Computed values

Q: What does TASK on r²SCAN+rVV10 geometries give for a wurtzite-phase AlN(0001) layer between two platinum (111) contacts held at the same potential (8 cation planes thick, fcc Pt strained to fit the film, abrupt single-domain model, with 1/3 H added for each outermost cation at its top interface, at the top electrode) (remark: the same calculation in r2SCAN+rVV10 missed its lab check; an electrode reconstructed; includes any change in the interface's bonding)?
A: The change in the interfacial barrier E<sub>C</sub> − E<sub>F</sub> on ferroelectric switching (P away from minus toward the electrode) is -0.05 eV.

Q: What does PBEsol on r²SCAN+rVV10 geometries give for a shorted capacitor of polar (Pca21) Hf0.5Zr0.5O2 (111) between Pt(111) electrodes (6 cation planes thick, ordered alloy, fcc Pt strained to fit the film, abrupt single-domain model, polarization counted from cubic fluorite, with W in place of all the outermost cations and 1 O added for each outermost cation at its top interface, at the bottom electrode) (remark: the same calculation in r2SCAN+rVV10 missed its lab check; an electrode reconstructed; sensitive to spin; includes any change in the interface's bonding)?
A: The change in the interfacial barrier E<sub>C</sub> − E<sub>F</sub> on ferroelectric switching (P away from minus toward the electrode) is -0.03 eV.

Task: estimate the LDA on r²SCAN+rVV10 geometries result for a metal–ferroelectric–metal stack (P4mm PbTiO<sub>3</sub> (001) film, CoAl (001) electrodes with Co termination, short-circuited) (16 cation planes thick, ending in TiO2 below and PbO above, CsCl-type CoAl strained to fit the film, abrupt single-domain model, at the top electrode) (remark: the same calculation in r2SCAN+rVV10 missed its lab check; carriers spilled into the film in r2SCAN+rVV10, so barriers and fields reflect a pinned band edge, not the interface; sensitive to spin; includes any change in the interface's bonding).
Answer: change in the interfacial barrier E<sub>C</sub> − E<sub>F</sub> on ferroelectric switching (P away from minus toward the electrode) 0.71 eV

Task: estimate the r²SCAN+rVV10 result for a short-circuited ZrB<sub>2</sub>(0001)/Ga<sub>0.67</sub>Sc<sub>0.33</sub>N(0001)/ZrB<sub>2</sub>(0001) capacitor with a wurtzite film and Zr-terminated electrodes (8 cation layers, ordered alloy with the minority cation in zigzag chains, AlB<sub>2</sub>-structure ZrB<sub>2</sub> electrodes strained to the film's in-plane lattice, single domain) (remark: this method missed its lab check; an interface reacted; carriers spilled into the film in r2SCAN+rVV10, so barriers and fields reflect a pinned band edge, not the interface; includes any change in the interface's bonding).
Answer: change in the interfacial barrier E<sub>C</sub> − E<sub>F</sub> on ferroelectric switching (P away from minus toward the electrode) -2.00 eV and λ<sub>eff</sub> -0.069 angstrom

Task: estimate the PBEsol with a finer k-mesh on r²SCAN+rVV10 geometries result for a short-circuited WN(0001)/Al<sub>0.86</sub>B<sub>0.14</sub>N(0001)/WN(0001) capacitor with a wurtzite film and W-terminated electrodes (8 cation layers, ordered alloy with the minority cation in zigzag chains, NiAs-structure WN electrodes strained to the film's in-plane lattice, single domain) (remark: the same calculation in r2SCAN+rVV10 missed its lab check; the electrode is strained by up to 5.5%; an interface reacted; includes any change in the interface's bonding).
Answer: change in the interfacial barrier E<sub>C</sub> − E<sub>F</sub> on ferroelectric switching (P away from minus toward the electrode) -0.28 eV

Q: What does LDA on r²SCAN+rVV10 geometries give for a shorted capacitor of polar (Pca21) Hf0.5Zr0.5O2 (001) between Ti-ended TiN(111) electrodes (8 cation planes thick, ordered alloy, rock-salt TiN strained to fit the film, abrupt single-domain model, polarization counted from cubic fluorite, with Pt in place of the metal of the electrode's first plane at its top interface, at the top electrode) (remark: the same calculation in r2SCAN+rVV10 missed its lab check; an electrode reconstructed; includes any change in the interface's bonding)?
A: The change in the interfacial barrier E<sub>C</sub> − E<sub>F</sub> on ferroelectric switching (P away from minus toward the electrode) is -0.18 eV.

Task: estimate the PBEsol on r²SCAN+rVV10 geometries result for an MFM capacitor of P4mm-phase PbTiO<sub>3</sub> (001) with its O-terminated IrO<sub>2</sub>(110) top and bottom electrodes shorted (11 cation planes thick, ending in TiO2, rutile IrO2 strained to fit the film, abrupt single-domain model) (remark: the same calculation in r2SCAN+rVV10 missed its lab check; an electrode reconstructed; a band edge is near the Fermi level in r2SCAN+rVV10, so carriers may spill into the film; includes any change in the interface's bonding).
Answer: change in the interfacial barrier E<sub>C</sub> − E<sub>F</sub> on ferroelectric switching (P away from minus toward the electrode) 0.44 eV

Task: estimate the TASK on r²SCAN+rVV10 geometries result for a shorted capacitor of wurtzite Al0.67Sc0.33N (0001) between Mo(110) electrodes (8 cation planes thick, ordered alloy with zigzag chains of the rarer cation, bcc Mo strained to fit the film, abrupt single-domain model, with Nb in place of the metal of the electrode's first plane at its top interface, at the bottom electrode) (remark: the same calculation in r2SCAN+rVV10 missed its lab check; includes any change in the interface's bonding).
Answer: change in the interfacial barrier E<sub>C</sub> − E<sub>F</sub> on ferroelectric switching (P away from minus toward the electrode) -0.43 eV

Task: estimate the LDA on r²SCAN+rVV10 geometries result for FE ZrO<sub>2</sub>(111) (Pca2_1) between (111)-oriented vanadium plates with no voltage across them (film thickness 6 cation planes, BCC V electrodes strained to the film, sharp interfaces, single domain, cubic fluorite reference for P) (remark: the same calculation in r2SCAN+rVV10 missed its lab check; an electrode reconstructed; includes any change in the interface's bonding).
Answer: change in the interfacial barrier E<sub>C</sub> − E<sub>F</sub> on ferroelectric switching (P away from minus toward the electrode) -0.13 eV

Task: estimate the RPBE on r²SCAN+rVV10 geometries result for a wurtzite-phase Al<sub>0.67</sub>Sc<sub>0.33</sub>N(0001) layer between two platinum (111) contacts held at the same potential (8 cation planes thick, ordered alloy with zigzag chains of the rarer cation, fcc Pt strained to fit the film, abrupt single-domain model, with Nb in place of the metal of the electrode's first plane at its top interface, at the bottom electrode) (remark: the same calculation in r2SCAN+rVV10 missed its lab check; an electrode reconstructed; includes any change in the interface's bonding).
Answer: change in the interfacial barrier E<sub>C</sub> − E<sub>F</sub> on ferroelectric switching (P away from minus toward the electrode) -0.42 eV

Task: estimate the PBEsol with a finer k-mesh on r²SCAN+rVV10 geometries result for a polar Pca2_1 ZrO<sub>2</sub>(001) slab between the Ti faces of two TiN(111) electrodes shorted together (8 cation planes thick, rock-salt TiN strained to fit the film, abrupt single-domain model, polarization counted from cubic fluorite, with 1/2 O added for each outermost cation at its top interface, at the top electrode) (remark: the same calculation in r2SCAN+rVV10 missed its lab check; a band edge is near the Fermi level in r2SCAN+rVV10, so carriers may spill into the film; electrons in the film probably pin an interface's barrier; includes any change in the interface's bonding).
Answer: change in the interfacial barrier E<sub>C</sub> − E<sub>F</sub> on ferroelectric switching (P away from minus toward the electrode) 0.17 eV